{"formula": "Hf6VAs2", "sg": "P-62m", "xc": "r2SCAN+SOC", "remark": "doubtful: it includes the strain energy of another functional's geometry", "E_f [eV/atom]": -0.57}
{"formula": "Cd2HgSe2Te", "sg": "Cm", "xc": "PBEsol", "E_f [eV/atom]": -0.39}
{"formula": "L12 TiAl3", "sg": "Pm-3m", "observed": "TiAl3 (I4/mmm): formation enthalpy = -35 kcal/mol (298 K)", "xc": "HSE06", "remark": "doubtful: it includes the strain energy of another functional's geometry", "E_f [eV/atom]": -0.41}
{"formula": "VCo5", "sg": "C2/m", "xc": "PBEsol", "remark": "doubtful", "E_f [eV/atom]": -0.07}
{"formula": "AgNCO", "sg": "P21/m, #11", "case": "two-dimensional structure, number of layers: 1", "xc": "GAM", "remark": "doubtful: it includes the strain energy of another functional's geometry", "E_f [eV/atom]": -0.22}
{"formula": "ordered MgAl1.5Ga0.5S2Se2", "sg": "P1, #1", "xc": "r²SCAN", "E_f [eV/atom]": -1.22}
{"formula": "perovskite calcium metaplumbate", "xc": "r2SCAN+rVV10", "E_f [eV/atom]": -2.01}
{"formula": "WTa2ZrC4", "sg": "C2/m, #12", "xc": "LDA", "remark": "doubtful: it includes the strain energy of another functional's geometry", "E_f [eV/atom]": -0.55}
{"formula": "IrRu5Nb4", "sg": "P-1, #2", "xc": "r2SCAN-L", "remark": "doubtful: it includes the strain energy of another functional's geometry", "E_f [eV/atom]": -0.27}
{"formula": "AuPt", "sg": "P4/nmm, #129", "xc": "PET-OMat-S (machine-learned potential)", "E_f [eV/atom]": 0.01}
{"formula": "Ca4GeTeSe4", "sg": "I4/m", "xc": "HSE06", "E_f [eV/atom]": -1.70}
{"formula": "MgBa5", "sg": "P4/mmm, #123", "xc": "PET-MAD-S 1.6 (machine-learned potential)", "E_f [eV/atom]": 0.00}